First-principles data

* TiNb2C2(01-15) surface in R-3m, No. 166, slab: large: r2SCAN DFT-r2SCAN adsorption energy of atomic oxygen -3.234 eV